Calculated properties

r2SCAN+rVV10 with HSE06 band edges run on B1 LiF(100)/cubic Li2S(111) heterointerface finished: valence band lineup (LiF measured from Li2S) = -4.61 eV, conduction band lineup (LiF measured from Li2S) = 2.92 eV
r2SCAN+rVV10 with HSE06 band edges run on monoclinic AlNbO4(110)/tetragonal CuGaS2(110) heterointerface finished: valence band lineup (AlNbO4 measured from CuGaS2) = -2.94 eV, conduction band lineup (AlNbO4 measured from CuGaS2) = -0.00932 eV
r2SCAN+rVV10 with HSE06 band edges run on trigonal ZrS2(0001)/trigonal CaZn2As2(0001) heterointerface finished: valence band lineup (ZrS2 measured from CaZn2As2) = -1.23 eV, conduction band lineup (ZrS2 measured from CaZn2As2) = -0.771 eV
r2SCAN+rVV10 with HSE06 band edges run on cubic Sc2O3(110)/rhombohedral KNdTe2(10-14) heterointerface (remark: 4f levels left out) finished: valence band lineup (Sc2O3 measured from KNdTe2) = -3.14 eV, conduction band lineup (Sc2O3 measured from KNdTe2) = 0.956 eV
r2SCAN+rVV10 with HSE06 band edges run on cubic AgSbF6(100)/SiC(100) [F-43m] heterointerface finished: valence band lineup (AgSbF6 measured from SiC) = -2.62 eV, conduction band lineup (AgSbF6 measured from SiC) = -1.51 eV
r2SCAN+rVV10 with HSE06 band edges run on R-3m SrCN2(11-20) on Pnma Sr2Si(100) finished: valence band lineup (SrCN2 measured from Sr2Si) = -2.73 eV, conduction band lineup (SrCN2 measured from Sr2Si) = 0.886 eV
r2SCAN+rVV10 with HSE06 band edges run on cubic GeTe(100)/InSe(0001) [P-6m2] heterointerface, fit 2 finished: valence band lineup (GeTe measured from InSe) = 1.34 eV, conduction band lineup (GeTe measured from InSe) = 0.520 eV
r2SCAN+rVV10 with HSE06 band edges run on P42/mnm TiO2(100) on Imm2 SrSi6N8(100) finished: valence band lineup (TiO2 measured from SrSi6N8) = -1.67 eV, conduction band lineup (TiO2 measured from SrSi6N8) = -2.74 eV